1. rhombohedral CmHCl2 (space group R3m): r²SCAN+rVV10 E_exf per unit area 13.1 meV/Å^2, per-atom exfoliation energy 42 meV/atom, ionization potential of the 2D sheet 7.19 eV
2. monoclinic HgIn2Se3 (space group C2/m): r²SCAN+rVV10 E_exf per unit area 11.8 meV/Å^2, per-atom exfoliation energy 42 meV/atom, ionization potential of the 2D sheet 5.74 eV
3. triclinic KTl2TaBr8 (space group P-1): r²SCAN+rVV10 E_exf per unit area 12.3 meV/Å^2, per-atom exfoliation energy 77 meV/atom, ionization potential of the 2D sheet 6.34 eV
4. monoclinic FeTaSe3 (space group P21/m): r²SCAN+rVV10 E_exf per unit area 20.6 meV/Å^2, per-atom exfoliation energy 71 meV/atom, ionization potential of the 2D sheet 5.36 eV
5. rhombohedral Zn2P2S6 (space group R-3): r²SCAN+rVV10 E_exf per unit area 16.8 meV/Å^2, per-atom exfoliation energy 52 meV/atom, ionization potential of the 2D sheet 6.34 eV, electron affinity of an isolated layer 3.63 eV
6. trigonal Ta2CTeS (space group P3m1): r²SCAN+rVV10 E_exf per unit area 31.3 meV/Å^2, per-atom exfoliation energy 60 meV/atom, monolayer DOS at EF 0.21 per eV per atom, energy overlap between the valence and conduction bands of a single layer 0.32 eV, vacuum level difference between the two sides of the monolayer 1.48 eV
7. TaPdSe5 (space group Cmcm): r²SCAN+rVV10 E_exf per unit area 19.6 meV/Å^2, per-atom exfoliation energy 69 meV/atom, monolayer DOS at EF 0.16 per eV per atom, Φ_monolayer 5.50 eV, geometric thickness of one layer (without vdW radii) 3.95 angstrom
8. Tl2Bi2SnO6 (space group P-3): r²SCAN+rVV10 E_exf per unit area 20.4 meV/Å^2, per-atom exfoliation energy 54 meV/atom, ionization potential of the 2D sheet 5.40 eV
9. GeAs2 (space group Pbam): r²SCAN+rVV10 E_exf per unit area 21.5 meV/Å^2, per-atom exfoliation energy 69 meV/atom, ionization potential of the 2D sheet 5.42 eV, electron affinity of an isolated layer 3.89 eV
10. hexagonal VSe2 (space group P63/mmc): r²SCAN+rVV10 E_exf per unit area 21.4 meV/Å^2, per-atom exfoliation energy 69 meV/atom, ionization potential of the 2D sheet 5.92 eV, electron affinity of an isolated layer 5.27 eV, net magnetic moment of the monolayer 1 μB per formula unit
11. rhombohedral GeSbTe3 (space group R3m): r²SCAN+rVV10 E_exf per unit area 23.6 meV/Å^2, per-atom exfoliation energy 69 meV/atom, monolayer DOS at EF 0.46 per eV per atom, vacuum level difference between the two sides of the monolayer 0.11 eV, geometric thickness of one layer (without vdW radii) 7.25 angstrom
12. monoclinic Ca(H2PO2)2 (space group C2/c): r²SCAN+rVV10 E_exf per unit area 12.6 meV/Å^2, per-atom exfoliation energy 21 meV/atom, ionization potential of the 2D sheet 6.66 eV, electron affinity of an isolated layer 0.36 eV